rev-vdW-DF2 gives the reaction Ti(N(CH3)2)3(Cp)* → Ti(CH3NCH2)(N(CH3)2)2(Cp)* + H* on Si-terminated C54-TiSi2(111) (remark: this method missed its lab check; the barrier may be too low, as DFT didn't follow the whole path) an activation energy from the adsorbed reactant of 1.11 eV and a saddle-point energy with respect to the gaseous reactant of -0.13 eV.

ωB97M-V//ωB97X-D3(BJ) predicts that the gas-phase dissociation SnCl3(OPh)⁻ → SnCl2(OPh) + Cl⁻ (remark: not checked against measurements) has an energy of dissociation at 0 K of 2.17 eV.

LC-ωPBE-D3(BJ)/SMD//B3LYP-D4 predicts that Si–O bond cleavage in Si(OSiH3)2(OCH3)-OSiH3 (a cluster model of SiO2) by HF2⁻ in aqueous solution (3 further explicit waters, etchant at 1 mol/L, associative path) (remark: this method missed its lab check) has a largest free energy barrier at 25 °C measured from the reactants or any preceding minimum of 67.8 kJ mol⁻¹ and a lg(k/s⁻¹) per bond from Eyring theory at 25 °C and c(etchant) = 1 mol/L of 0.9.

r2SCAN + T-matrix and Boltzmann transport gives the As_In defect in InN (charge +2, no free-carrier scattering, averaged over directions) (remark: this method missed its lab check on dopants that give free carriers; the defect's scattering is probably a little low) a number density of defects degrading the 300 K lattice thermal conductivity by 10% of 6.4e+18 cm^-3 and a number density of defects degrading the 300 K lattice thermal conductivity by 50% of 1.3e+20 cm^-3.

r2SCAN predicts that interstitial O near the interface of amorphous Al2O3 on amorphous InGaZnO4 (0.5 Å into the amorphous InGaZnO4 from interface 1, bonded to 1 O at charge +2, bonded to 2 Ga + 1 Zn at charge -2) (remark: one site in one model; the glass itself may hold the carrier; includes a wider rearrangement of the stack; the defect moves or rebonds away from this site; not converged with the cell's size; the same calculation in HSE06 missed its lab check) has an E(0/-2) − E_V, with E_V of amorphous InGaZnO4 of 0.46 eV.

r2SCAN+rVV10 gives the reaction Si-N + H2O → Si-OH + H-N of one molecule with one Si-N bond in a-Si4O5N2 (at one 1.75 Å bond picked for a low transition state, with the attacked Si bonded to 2 O and 2 N, and the leaving N to 3 Si at angles of 115° and 129° to the bond, with the molecule beside it, before it reacts) (remark: a learned potential made the glass) a distance of the departing nitrogen atom from the attacked silicon atom of 1.79 angstrom, a Si(attacked)–O(molecule) distance of 2.05 angstrom, a distance between the O of the molecule and the transferred H of 0.97 angstrom and a distance of the transferred hydrogen atom from the leaving nitrogen atom of 2.39 angstrom.

r2SCAN+rVV10 predicts that the reaction C4H12NSi* + H2 → C4H13NSi + H* at a full inhibitor layer of bis(dimethylamino)dimethylsilane (bound by SiMe2(NMe2)2 + H* → SiC4H12N* + C2H7N; 2.3 per nm²) on monoclinic ZrO2(-111), hydroxylated (4.5 bridging OH per nm²) (1.33 nm² cell) (remark: this method missed its lab check on layers' densities and losses) has a ΔE, separated reactants → separated products of 2.15 eV.

optB88-vdW//r2SCAN+rVV10 gives the reaction [CH3S]* + Hf(NMe2)4 → NMe2* + [CH3S]Hf(NMe2)3 (Hf(NMe2)4 = tetrakis(dimethylamido)hafnium) at a full inhibitor layer of methanethiol (bound by MeSH → CH3S* + ½ H2; 6.1 per nm²) on clean copper (111) surface (1.48 nm² cell) (remark: not checked against measurements; a lower path may exist; an unconfirmed saddle) an apparent barrier (transition state vs. separated reactants) of 1.49 eV and an activation energy from the adsorbed state of 2.37 eV.

ωB97M-V//ωB97X-D3(BJ) predicts that the gas-phase dissociative ionization e⁻ + HfH(vinyl)3 → Hf(vinyl)3⁺ + H + 2 e⁻ (remark: not checked against measurements) has a reaction threshold energy from thermochemistry at 0 K of 8.97 eV.

ωB97M-V/SMD//B3LYP-D4 with no outer waters predicts that aqueous [Ga(C2H4NO2)2(H2O)2]⁺ (octahedral, singlet, ligand bound by 2 amine N and 2 carboxyl O; ligand, in any protonation state: glycinate) has a lowest gallium–carboxyl oxygen Wiberg bond order of 0.46, a max WBI(Ga–O_carboxyl) of 0.47, a lowest Wiberg bond order from Ga to the ligand's amine N of 0.42, a highest Wiberg bond order from Ga to the ligand's amine N of 0.43, a lowest Ga–O(H2O) WBI of 0.34 and a largest Ga–O(water) Wiberg bond index of 0.35.

r2SCAN-D4//ωB97X-D3(BJ) predicts that the gas-phase ion-pair formation e⁻ + GaCl(NMe2)2 → GaCl(NMe2)⁻ + NMe2⁺ + e⁻ (remark: not checked against measurements; a ground state's spin is unsure; the ion is taken intact, though it has a lower isomer) has a reaction threshold energy from thermochemistry at 0 K of 9.16 eV.

optB88-vdW//rev-vdW-DF2 gives CH2CHOH adsorbed on the Ir(111) surface (remark: the same calculation in rev-vdW-DF2 missed its lab check) a ΔE_ads (negative for stable adsorption) of -1.46 eV and a formation energy referenced to gas-phase CH4, H2O and H2 of 1.45 eV.

RPBE on rescaled PBEsol geometries predicts that Pt (Fm-3m) (remark: not checked against measurements) has an area-normalized bulk ballistic conductance G_bal/A along [011] at 300 K of 2.01 ×10¹⁵ S/m².

rev-vdW-DF2 gives the reaction AlH2(Me-amd)* → AlH(Me-amd)* + H* on Al/Sc-terminated Al3Sc(111) (Me-amd: N,N'-dimethylacetamidinate) (remark: this method missed its lab check; no saddle, as the path falls straight to the products; the top lies below the separated reactants or products) an activation energy along the proposed path, from the adsorbed reactant of -0.07 eV and an E_max of the proposed path vs. gas-phase reactant of -1.54 eV.

HSE06 gives an adatom of Se on the Se face on free-standing monolayer MoSSe (Janus 2H) (remark: not checked against measurements) a ΔE_f (q = 0, solid Se reference) of 1.34 eV.

PBEsol on rescaled r2SCAN geometries gives a freestanding 0.77-nm-thick (100)-oriented thin film of NiSi (No. 62) (12 atomic layers, both faces Si-terminated and cut 0.87 Å above the next Ni layer, with 5.4 F atoms/nm² adsorbed in an ordered layer on the top face) (remark: this method missed its lab check on elements' work functions) a (Φ_top + Φ_bottom)/2 of 5.40 eV.

HISS gives W on Ga's site with added H near the interface of amorphous HfO2 on amorphous InGa3Zn2O8 (1.5 Å into the amorphous InGa3Zn2O8 from interface 1) (remark: one site in one model; shallow levels aren't counted; includes a wider rearrangement of the stack) an equilibrium trap charge state with E_F at E_v of a-InGa3Zn2O8 of 4 e and an equilibrium charge state at E_F = E_C in a-InGa3Zn2O8 of 3 e.

RPBE predicts that Co-site P at the Σ11 symmetric tilt grain boundary with (113) boundary plane and [1-10] tilt axis in fluorite CoSi2 (one solute atom per 0.94 nm²) (remark: not checked against measurements; the solute relaxes over 1 Å off that site) has a solute binding energy at the most stable site relative to a substitutional site in bulk CoSi2, negative if bound of -0.38 eV.

TASK gives a stack of orthorhombic HfO2(100) on amorphous SiO2 (interface 1) (remark: one small model of the interface; the same calculation in HSE06 missed its lab check) a valence band offset (VBM of orthorhombic HfO2 less that of amorphous SiO2) of 0.56 eV and a conduction band offset (CBM of amorphous SiO2 less that of orthorhombic HfO2) of 2.14 eV.

r2SCAN predicts that an O vacancy near the interface of orthorhombic Hf0.5Zr0.5O2(100) on amorphous SiO2 (5.7 Å into the orthorhombic Hf0.5Zr0.5O2 from interface 2, at a site bonded to 2 Hf + 1 Zr) (remark: one site in one model; the defect moves or rebonds away from this site; the same calculation in HSE06 missed its lab check) has an ε(+2/0) − E_VBM (orthorhombic Hf0.5Zr0.5O2) of 3.82 eV.

transition-state theory with Eckart tunneling on r2SCAN-D4//ωB97X-D3(BJ) gives the gas-phase protolysis Pt(MeCp)(CH3)3 + N2H4 → Pt(NH2NH)(CH3)3 + MeCpH (MeCpH: 1-methylcyclopentadiene) (remark: the same calculation in ωB97M-V missed its lab check on rates) a common logarithm of the high-pressure limiting rate coefficient in cm³ molecule⁻¹ s⁻¹ at 100 °C of -26.5, a common logarithm of the high-pressure limiting rate coefficient in cm³ molecule⁻¹ s⁻¹ at 200 °C of -24.0, a common logarithm of the high-pressure limiting rate coefficient in cm³ molecule⁻¹ s⁻¹ at 300 °C of -22.4 and a common logarithm of the high-pressure limiting rate coefficient in cm³ molecule⁻¹ s⁻¹ at 400 °C of -21.3.

RPBE//rev-vdW-DF2 gives CCO adsorbed on W(110) (remark: the same calculation in rev-vdW-DF2 missed its lab check) a formation energy referenced to gas-phase CH4, H2O and H2 of 2.53 eV.

rev-vdW-DF2 gives an ordered monolayer of the carboxylic acid C13H26O2 (R-COOH → RCOO* + ½ H2, R = dodecyl) on bare Ag(111) substrate (3.97 molecules per nm², 2 per cell) (remark: this kind of calculation missed its lab check) an adlayer thickness from the outermost atom of the uncoated surface to that of the adsorbates, disregarding hydrogen of 13.5 angstrom.

r2SCAN+rVV10 predicts that the ligand transfer Cl* + Hhfac → hfac* + HCl, which hands hfac to a top Hf atom (originally bonded to 4 O and 3 Cl) on chlorinated monoclinic HfO2(-111), with 9.2 Cl per nm² (1.31 nm² cell) (remark: includes the strain of a crowded layer; the saddle may be that of another motion) has a ZPE correction to the activation energy from the adsorbed state of -0.11 eV and a ΔZPE‡ (separated reactants → TS) of -0.09 eV.

transition-state theory with Eckart tunneling on CCSD(T)//ωB97X-D3(BJ) predicts that the silylation channel of the gas-phase SiH2Cl2 + SiH4 reaction leading to SiH3SiH2Cl + HCl (remark: not checked against measurements) has a common logarithm of the high-pressure limiting rate coefficient in cm³ molecule⁻¹ s⁻¹ at 100 °C of -47.1, a common logarithm of the high-pressure limiting rate coefficient in cm³ molecule⁻¹ s⁻¹ at 200 °C of -39.8, a common logarithm of the high-pressure limiting rate coefficient in cm³ molecule⁻¹ s⁻¹ at 300 °C of -35.0 and a common logarithm of the high-pressure limiting rate coefficient in cm³ molecule⁻¹ s⁻¹ at 400 °C of -31.5.

HSE06 + Boltzmann transport with a constant mean free path predicts that CaPtIn2 (No. 63) (r2SCAN structure, axes a < c < b) (remark: the same calculation in r2SCAN missed its lab check) has an ordinary R_H at 295 K (H ∥ a, low-field limit, negative if electron-like) of 0.221 ×10⁻¹⁰ m³/C, a weak-field ordinary Hall coefficient at 295 K with the magnetic field along the b axis of 2.71 ×10⁻¹⁰ m³/C, an ordinary Hall coefficient R_0 in the low-field limit (T = 295 K, H ∥ c, negative for electrons) of -1.81 ×10⁻¹⁰ m³/C and a low-field ordinary Hall constant at 295 K, averaged over field directions (positive if hole-like) of 0.373 ×10⁻¹⁰ m³/C.

ωB97M-V//PBE0-D3(BJ) gives the gas-phase reaction InI → In + I (remark: not checked against measurements; spin-orbit coupling is treated only roughly) a bond dissociation enthalpy, ΔH_298 of 295.6 kJ mol⁻¹, a ΔG (298 K, 1 bar) of 270 kJ mol⁻¹, a ΔG (500 K, 1 bar) of 252 kJ mol⁻¹ and a ΔG (700 K, 1 bar) of 233 kJ mol⁻¹.

r2SCAN+rVV10 gives the reaction O-H* + Hf(MeCp)2Me(OMe) → O-Hf(MeCp)2(OMe)* + CH4 (Hf(MeCp)2Me(OMe) = methoxo(methyl)bis(methylcyclopentadienyl)hafnium) on amorphous Al2O3 surface with an OH density of 7.2 nm⁻² (2.22 nm² cell) (remark: this method missed its lab check on barriers; includes a rearrangement of the surface; one patch of a glass that a learned potential made; the slab has a lower form) an activation energy from the adsorbed state of 0.68 eV.

HSE06 on r2SCAN geometries gives an In atom (bonded to 6 O; 3.80 Å from the defect) at an O vacancy (charge +2; the missing O was bonded to 3 In and 1 Zn; nearest metals Zn at 2.1 Å, In at 2.2 Å, In at 2.5 Å, In at 2.7 Å and Zn at 3.4 Å) in amorphous ternary oxide containing indium and zinc in a mole ratio of 1 to 1 (remark: such values missed their lab check, which had only other elements; a learned potential made the glass) a QCC C_Q for In-115 of 200 MHz.

LDA predicts that wurtzite ZnO with Mg on 33.3% of the cation sites (stress-free, one quasi-random Zn32Mg16O48 cell, single domain) (remark: not checked against measurements) has a stiffness tensor element c11 of 214 GPa, a stiffness tensor element c12 of 128 GPa, a stiffness tensor element c13 of 115 GPa, a stiffness tensor element c33 of 206 GPa and a stiffness tensor element c44 of 42 GPa.

transition-state theory on optB88-vdW//r2SCAN+rVV10 predicts that the reaction O-H* + Ru(dmbd)(CO)3 → O-Ru(CO)3(dmbd·H)* (Ru(dmbd)(CO)3 = tricarbonyl(2,3-dimethylbutadiene)ruthenium) at a full inhibitor layer of trimethoxy(propyl)silane (bound by Si(nPr)(OMe)3 + H* → SiC5H13O2* + CH4O; 2.8 per nm²), less one molecule per cell, on amorphous SiO2 surface with an OH density of 4.1 nm⁻² (1.45 nm² cell, gas at 10 Pa) (remark: not checked against measurements; an unconfirmed saddle; one patch of a glass that a learned potential made; the slab has a lower form; with estimated vibrations) has a lg(k/s⁻¹) for the reaction starting from the adsorbed state, 250 °C of -8.5.

LAK on r2SCAN geometries gives an In atom (bonded to 6 O; 3.31 Å from the defect) at interstitial H (charge +1; as a hydroxyl; nearest metals Zn at 2.5 Å, Zn at 2.6 Å, Zn at 2.6 Å, Zn at 2.9 Å and Zn at 3.0 Å) in amorphous 1:1:2 indium-gallium-zinc oxide (remark: such values missed their lab check, which had only other elements; a learned potential made the glass; includes a lasting rearrangement of the glass) a QCC C_Q for In-115 of -240 MHz.